## W_In-H complex near the a-HfO2/a-In3GaZn2O8 interface, 3.0 Å into the amorphous In3GaZn2O8 from interface 1
TASK results
remark: one site in one model; shallow levels aren't counted; the passivant doesn't stay bonded at the defect
stable charge with the Fermi level at the VBM of amorphous In3GaZn2O8: 4 e
stable charge with the Fermi level at the CBM of amorphous In3GaZn2O8: 1 e